First-principles data

formula	space group	theory	result
GeHo₂I₂	R3̄m	r²SCAN+rVV10	electron mass (in the ab plane) 0.23 m_e; electron mass (along c) 9.4 m_e
CoTe₂V	Cmce	r²SCAN+rVV10	volume 22.3 Å³ per atom
C₂H₈AgN₂O₄Re	P1̄	r²SCAN+rVV10	theoretical band gap 2.86 eV
C₂₂H₁₄N₂	P1̄	r²SCAN+rVV10	mean Bader basin volume (C) 12.2 Å³; mean Bader basin volume (H) 6.2 Å³; mean Bader basin volume (N) 16.8 Å³
Al₂YZr	Pmmm	r²SCAN	elastic constant (C11) 118 GPa; elastic constant (C12) 72.8 GPa; elastic constant (C13) 43.5 GPa; elastic constant (C22) 115 GPa; elastic constant (C23) 66.1 GPa; elastic constant (C33) 129 GPa
NiPd₃Te₈	C2/m	r²SCAN+rVV10	width of hyperbolic range 0.00 eV; mean interband ε2 from 800 to 2500 nm 52
Ca₄Cu₃Sb₈	P4̄m2	r²SCAN+rVV10	colour CIELAB (L*) 78; colour CIELAB (a*) 1; colour CIELAB (b*) 29; colour CIELAB (C*) 29
Rh₉V₂W	R3̄m	r²SCAN	mean Bader charge (V) 1.29 e; mean Bader charge (W) 1.11 e; mean Bader charge (Rh) -0.41 e
La₃O₄Te	P4/mmm	r²SCAN	nearest neighbours (La–O) 2.30 Å; nearest neighbours (La–Te) 3.84 Å
GeScTe₃	P2₁/m	r²SCAN+rVV10	states at Fermi level with spin-orbit coupling 0.36 per eV per atom
C₉H₁₉O₄PSi	P2₁	r²SCAN+rVV10	electron density of states mass 8.9 m_e; effective density of conduction states at 300 K 6.6e+20 per cm³; distance to the next conduction band 0.00 eV; hole mass 13 m_e; hole density of states mass 8.2 m_e; effective density of valence states at 300 K 5.9e+20 per cm³
MgRuSn	I4mm	r²SCAN	resistivity times mean free path along worst axis 177 ×10⁻¹⁶ Ω m²
NaEuCu2F8	I422	r²SCAN	electron effective mass 46.00 electron masses
AuCsPo	Pmma	r²SCAN+rVV10	mean Bader basin volume (Cs) 39.9 Å³; mean Bader basin volume (Au) 31.6 Å³; mean Bader basin volume (Po) 49.4 Å³
CCo₂GeY₂	Immm	r²SCAN	states at the Fermi level 0.23 per eV per atom
infinite-layer CaCuO₂	-	HSE06	theoretical least direct gap 3.07 eV